formula	space group	case	functional	remark	result
rock-salt ZrN	Fm-3m	-	SCAN	-	spectral reflectance at 589 nm 94.57 %; RI at 589 nm 0.169; imaginary part of the refractive index at 589 nm 3.328; RI at 193 nm 2.606; imaginary part of the refractive index at 193 nm 1.434
CaCuPtO4	Imma	Ag substituting for Cu, 1 in 4	PBEsol	doubtful: the moment doesn't fit the electron count, so bands are partly filled on this k-mesh	spectral reflectance at 589 nm 19.06 %; RI at 589 nm 2.418; imaginary part of the refractive index at 589 nm 0.517; RI at 193 nm 1.917; imaginary part of the refractive index at 193 nm 1.527
Ca2AgCu3P4	P-4m2, no. 115	antimony substitutional on phosphorus (Sb_P) (site 3 of 3), Sb doping level: 12.5%	r²SCAN	-	spectral reflectance at 589 nm 29.33 %; RI at 589 nm 2.828; RI at 193 nm 1.495; imaginary part of the refractive index at 193 nm 1.863
CuAlF6	R-3, no. 148	neutral missing aluminum atom (v_Al), 32-site supercell	PBEsol	-	spectral reflectance at 589 nm 25.46 %; RI at 589 nm 1.737; imaginary part of the refractive index at 589 nm 1.353; RI at 193 nm 1.098; imaginary part of the refractive index at 193 nm 0.012
TaTiPtAl3	P63mc	-	WC	-	spectral reflectance at 589 nm 54.36 %; RI at 589 nm 3.518; imaginary part of the refractive index at 589 nm 3.228; RI at 193 nm 1.644; imaginary part of the refractive index at 193 nm 2.583
Na6S2O9	I4/mmm, no. 139	nitrogen substitutional on oxygen (N_O) (6-fold site), 1/18 substitution	r²SCAN	-	spectral reflectance at 589 nm 4.926 %; RI at 589 nm 1.570; imaginary part of the refractive index at 589 nm 0.006; RI at 193 nm 1.619; imaginary part of the refractive index at 193 nm 0.103
WPt3CuAg	I4/mmm, no. 139	-	r²SCAN	-	spectral reflectance at 589 nm 58.12 %; RI at 589 nm 2.914; imaginary part of the refractive index at 589 nm 3.537; RI at 193 nm 1.389; imaginary part of the refractive index at 193 nm 1.899
Ti3Ru2NiGa2Al	Amm2, no. 38	-	MVS	-	spectral reflectance at 589 nm 59.19 %; RI at 589 nm 3.925; imaginary part of the refractive index at 589 nm 3.770; RI at 193 nm 1.315; imaginary part of the refractive index at 193 nm 2.130
Na2ZrTeO6	R-3, no. 148	indium substitutional on zirconium (In_Zr), 1/4 substitution	MGGAC	-	spectral reflectance at 589 nm 7.609 %; RI at 589 nm 1.761; imaginary part of the refractive index at 589 nm 0.021; RI at 193 nm 1.973; imaginary part of the refractive index at 193 nm 0.761
ordered LiCl0.75Br0.25	Pm-3m, no. 221	lead substitutional on lithium (Pb_Li) (next to 6 Cl), 1/32 substitution	PBEsol	-	spectral reflectance at 589 nm 10.24 %; RI at 589 nm 1.935; imaginary part of the refractive index at 589 nm 0.093; RI at 193 nm 2.572; imaginary part of the refractive index at 193 nm 0.295
V2AuS4	Imm2	-	PBEsol	-	spectral reflectance at 589 nm 41.93 %; RI at 589 nm 3.835; RI at 193 nm 1.451; imaginary part of the refractive index at 193 nm 2.054
pyrochlore Lu2Zr2O7	Fd-3m, no. 227	-	HSE06+BSE	-	spectral reflectance at 589 nm 12.80 %; RI at 589 nm 2.114
SnZnTe2	Pmmn, no. 59	-	rev-vdW-DF2	doubtful: the k-mesh, or the interpolation on it, may be too coarse	spectral reflectance at 589 nm 55.33 %; RI at 589 nm 3.193; imaginary part of the refractive index at 589 nm 3.318
LiCu2AgCl4	I-4, no. 82	-	r²SCAN0	-	spectral reflectance at 589 nm 8.078 %; RI at 589 nm 1.794; imaginary part of the refractive index at 589 nm 0.000; RI at 193 nm 2.074; imaginary part of the refractive index at 193 nm 0.090
TiNH	P4/nmm, no. 129	-	r²SCAN	-	spectral reflectance at 589 nm 38.43 %; RI at 589 nm 4.189; RI at 193 nm 2.189; imaginary part of the refractive index at 193 nm 1.695
WTiSiGe3	C2	-	r²SCAN	-	spectral reflectance at 589 nm 54.51 %; RI at 589 nm 4.326; imaginary part of the refractive index at 589 nm 3.109; RI at 193 nm 1.995; imaginary part of the refractive index at 193 nm 3.457